Computed values

crystal & space group & functional & result \\
\hline
Al3Mn4V2 & No. 164 & r2SCAN & average QTAIM atomic volume of V 12.4 Å³; average QTAIM atomic volume of Mn 15.5 Å³; average QTAIM atomic volume of Al 12.9 Å³ \\
FeScPH & No. 129 & r2SCAN & average QTAIM atomic volume of Sc 10.2 Å³; average QTAIM atomic volume of Fe 11.1 Å³; average QTAIM atomic volume of P 19.7 Å³; average QTAIM atomic volume of H 7.3 Å³ \\
Y2Cu5Ga5 & Pmmm & r2SCAN & average QTAIM atomic volume of Y 16.2 Å³; average QTAIM atomic volume of Cu 15.6 Å³; average QTAIM atomic volume of Ga 16.3 Å³ \\
Rh4Y3La & No. 166 & r2SCAN & average QTAIM atomic volume of La 20.1 Å³; average QTAIM atomic volume of Y 14.8 Å³; average QTAIM atomic volume of Rh 25.3 Å³ \\